[HSE06 on r2SCAN geometries] amorphous InGaZnO4, O atom (bonded to 1 In, 1 Ga and 2 Zn; 3.08 Å from the defect) at an O vacancy holding one H (charge +1; as H on metal; the missing O was bonded to 1 Ga and 2 Zn; nearest metals Ga at 1.7 Å, Zn at 2.2 Å, Zn at 2.3 Å, Ga at 3.2 Å and Ga at 3.4 Å) (remark: such values missed their lab check; a learned potential made the glass): electric quadrupole coupling constant C_Q of the O-17 nucleus = 3.92 MHz
[HSE06 hybrid DFT] 2H-tungsten(IV) sulfide [P63/mmc], Al on the W site (AlW) (remark: a lower state may be missing; not checked against measurements): transition level ε(0/-1) measured from the VBM = 0.33 eV, transition level ε(0/-1) measured down from the CBM = 1.26 eV, transition level ε(-1/-2) measured from the VBM = 0.94 eV, transition level ε(-1/-2) measured down from the CBM = 0.65 eV
[B3LYP-D4/C-PCM] aqueous cleavage of the Si-Si bond of Si(OSiH3)3-SiH3 (a cluster model of silicon under its native oxide) by water, associative pathway in pure water, 3 extra explicit H2O (remark: this method missed its lab check): free energy rise between the two structures that determine the ωB97M-V barrier (25 °C) = 131.1 kJ mol⁻¹
[RPBE] regular In-O bond near the amorphous Al2O3/bixbyite In2O3(001) interface, 0.6 Å into the bixbyite In2O3 from interface 2, total charge 0, reaction: In-O + H2O → In-OH + H-O (remark: one path at one site in one model; the reactants have a lower arrangement; not checked against measurements): barrier for the forward reaction = 0.63 eV, EFS − EIS = 0.35 eV
[r2SCAN+rVV10] P42/nmc-phase ZrO2 whose cation sites are 6.25% La and whose O sites are 1.56% vacant, the vacancies compensating the dopant, fully relaxed Zr30La2O63 supercell, one special quasi-random structure: mean net Bader charge of La = 2.15 e, mean net Bader charge of Zr = 2.69 e, mean net Bader charge of O = -1.35 e
[scalar-relativistic Hartree-Fock] isolated neutral Sr–W diatomic system, lowest state identified, spin-unrestricted SCF (remark: unlike r2SCAN's): net unpaired electron count at an internuclear distance of 2.4 Å = 6, net unpaired electron count at an internuclear distance of 2.6 Å = 4, net unpaired electron count at an internuclear distance of 2.8 Å = 4
[transition-state theory on rev-vdW-DF2//r2SCAN+rVV10] bare W(110) surface, methoxo(methyl)bis(methylcyclopentadienyl)hafnium adsorbed on a full inhibitor layer of 3-hexyne (bound by hexyne → C6H9* + ½ H2; 3.4 per nm²), supercell area of 1.48 nm² (remark: not checked against measurements; with estimated vibrations): log10[k_des,mol (s⁻¹)] at 150 °C = 12.6
[r2SCAN-D4/SMD//B3LYP-D4] aqueous-phase water attack that breaks the Si-O bond of the Si oxynitride model cluster Si(OSiH3)2(NH2)-OSiH3, associative pathway in pure water, 3 extra explicit H2O (remark: this method missed its lab check): relative Gibbs energy of the pre-reactive complex (25 °C, separated reactants as zero) = 20.7 kJ mol⁻¹, G(TS1) − ΣG(isolated reactants) at 25 °C (Si–O bond formation and 3 H transfers) = 64.3 kJ mol⁻¹, relative Gibbs energy of the intermediate adduct (25 °C, separated reactants taken as zero) = -12.9 kJ mol⁻¹, relative Gibbs energy of TS2 (Si-O cleavage and H transfer, 25 °C, separated reactants = 0) = 60.5 kJ mol⁻¹, relative Gibbs energy of the post-reaction complex (25 °C, separated reactants as zero) = -2.2 kJ mol⁻¹
[HSE06 ΔSCF on r2SCAN+rVV10 geometries] H-terminated Si(100)-(2×1) (one H per dimer atom), C atom (in C13H17HfO; bonded to 3 H and C; 6.1 Å above the adsorbate-free surface's top heavy atom) of the adsorbed product of the step Si-H* + Hf(MeCp)2Me(OMe) → Si-Hf(MeCp)2(OMe)* + CH4, adsorbed at an areal density of 0.85/nm² (remark: its lab check passed, but had no case like this; the product may have lower forms): C 1s core-level binding energy (CLBE, from the surface's pre-adsorption vacuum level, aligned to one measured peak) = 290.72 eV
[r2SCAN meta-GGA] amorphous multicomponent oxide with In, Ga and Zn cations in a mole ratio of 1:3:6, Zn atom (bonded to 4 O at 1.94 to 2.05 Å), melt-quench model no. 4, without defects (remark: such values missed their lab check; a learned potential made the glass): C_Q(⁶⁷Zn) = 17.2 MHz, EFG asymmetry parameter η = 0.55
[HSE06 ΔSCF on r2SCAN+rVV10 geometries] hydroxylated monoclinic ZrO2(-111), with 4.5 bridging OH per nm², C atom (in C2F3O2; bonded to 2 O and C) of the adsorbed product of the step OH* + CF3COOH → O2CCF3* + H2O, coverage 0.75 per nm² (remark: its lab check passed, but had no case like this; the product may have lower forms; less sure, as electrons probably drifted into a level that the hole pulls down): C 1s core-level binding energy (CLBE, from the surface's pre-adsorption vacuum level, aligned to one measured peak) = 294.17 eV
[ωB97M-V//ωB97X-D3(BJ)] the gas-phase dissociation ZnMe2(py)⁻ → ZnMe(py) + CH3⁻, py: pyridine (remark: not checked against measurements): dissociation energy D_0 = 3.36 eV